Simulation summary

ferroelectric orthorhombic hafnium dioxide, vacancy-Y pair (V_O–Y_Hf), charge +2, spin 1/2, on the O site with 3 Hf at a mean 2.10 Å, about C1 symmetry, nucleus: O with 3 Hf at 2.11 to 2.17 Å and 1 Y at 2.82 Å, 2.63 Å from the atom with the most spin by PBEsol on HSE06 geometries (remark: the electron may be partly the host's own) => ¹⁷O isotropic hyperfine coupling constant -6.19 MHz, ¹⁷O dipolar hyperfine coupling T (A∥ = a_iso + 2T) -7.43 MHz, ¹⁷O C_Q -1.58 MHz, N↑ − N↓ in the atom's Voronoi cell 0.046 electrons